Simulation summary

| Formula | Space group | System | Method | DOS near E_F (about ±0.2 eV) [states/eV per atom] | E_strain [meV atom⁻¹] | Average in-plane stress (tensile positive) [GPa] |
|---|---|---|---|---|---|---|
| Ga1 Ge2 Sb1 Te5 | P3m1 | -1% biaxial strain in the (0001) plane | PBE+rVV10L | 0.311 | 1.298 | -0.713 |